Simulation summary

Cu3TeS3Cl (R3m), -0.8% biaxial strain in the (0001) plane
functional: HSE06
calculated band gap: 1.8 eV

spinel Rh₂MgO₄, uniaxially strained by -1% along [001]
functional: HSE06@PBE
remark: doubtful: the step to a band edge, which was taken from another method's bands, may not hold here
calculated band gap: 2.9 eV